Simulation summary

## Si on Zn's site with added H near the interface of amorphous Al2O3 on amorphous InGaZn4O7, 2.6 Å into the amorphous InGaZn4O7 from interface 1
HISS results
remark: one site in one model; the glass itself may hold the carrier; includes a wider rearrangement of the stack; the same calculation in HSE06 missed its lab check
transition level above valence band of amorphous InGaZn4O7 (+3/+1): 2.81 eV

## V_O plus 2 N replacing 2 neighboring O, near the a-HfO₂/a-InGaZn₄O₇ heterointerface, 0.6 Å into the amorphous InGaZn4O7 from interface 1
HISS results
remark: one site in one model; one charge is only metastable; includes a wider rearrangement of the stack; the same calculation in HSE06 missed its lab check
transition level above valence band of amorphous InGaZn4O7 (0/-1): 5.23 eV
transition level above valence band of amorphous InGaZn4O7 (0/-2): 4.43 eV